DFT results

crystal & symmetry & system & method & remark & result \\
\hline
fluorinated silica glass (SiOF) at 7 at.% F (simulated as Si$_{36}$F$_8$O$_{68}$) & - & one triplet O2 molecule, lowest-energy interstitial site of one cell, centre 3.2 Å from the nearest pristine host atom, shortest contact with the host O···F 3.14 Å & PBE0-D3(BJ) on r²SCAN+rVV10 geometries & not checked against measurements; the glass is a bond-switching model; the search can miss sites where the gas takes an electron or reacts & solution energy (from the free gas, negative if bound) -0.21 eV \\
tetragonal moly disilicide (MoSi$_2$) & I4/mmm, tetragonal & point defect Cu$_{Mo}$, chemical potentials bounded by the elemental phases or spontaneous vacancy formation, competing compounds not considered & optB86b-vdW on r²SCAN geometries & not checked against measurements; may not be converged with the cell's size & solution energy (Mo-rich, Cu from bulk Cu) 3.13 eV; solution energy (Si-rich, Cu from bulk Cu) 1.75 eV \\
TaN & P-6m2 & interstitial C, most stable site, C taken from diamond & PBEsol on rescaled r²SCAN geometries & not checked against measurements & solution energy (without zero-point energy) 5.72 eV \\
tetragonal copper dialuminide (CuAl$_2$) & I4/mcm, tetragonal & bound H–vacancy pair, with the vacancy on the Cu site,, H coordinated by 2 Al, vacancy formation energy included, H referenced to H$_2$ gas and removed Cu to elemental Cu & r2SCAN & not checked against measurements; a site further from the vacancy may bind it more & solution energy (without zero-point energy) 1.59 eV; solution energy (with zero-point energy) 1.64 eV \\
cubic scandium trialuminide (Al$_3$Sc) & Pm$\bar{3}$m, cubic & point defect Ag$_{Sc}$ & optB86b-vdW on r²SCAN geometries & not checked against measurements & solution energy (against bulk Ag and bulk Sc) 2.82 eV \\
orthorhombic titanium disilicide (TiSi$_2$) & Fddd, orthorhombic & point defect Au$_{Ti}$ & RPBE on r²SCAN geometries & not checked against measurements & solution energy (against bulk Au and bulk Ti) 2.94 eV \\
cubic wolfram (W) & Pm$\bar{3}$n, cubic & point defect Co$_{i}$ & optB86b-vdW on r²SCAN geometries & not checked against measurements & solution energy (against bulk Co) 4.44 eV \\
glassy SiO$_2$ & - & one Ar atom, lowest-energy interstitial site of one cell, centre 3.56 Å from the nearest pristine host atom, shortest contact with the host Ar···O 3.56 Å & r²SCAN on r²SCAN+rVV10 geometries & not checked against measurements; a learned potential made the glass & solution energy (from the free gas, negative if bound) -0.10 eV \\